Simulation summary

| formula | space group | system | theory | d(Re–O) for the 3 closest O atoms [Å] | radial force constant kr between Re and each of its 3 nearest O neighbours [eV/Å²] | Re–O distance (4th to 6th nearest O atoms) [Å] | Re–O stretching force constant for the 4th to 6th nearest O atoms [eV/Å²] |
|---|---|---|---|---|---|---|---|
| indium gallium zinc oxide | R3m | rhenium-for-indium substitution (Re(In)), ordered approximant, q = +1 defect with 3 unpaired e⁻ | DFT (PBEsol) | 2.05 | 7.7 | 2.05 | 7.1 |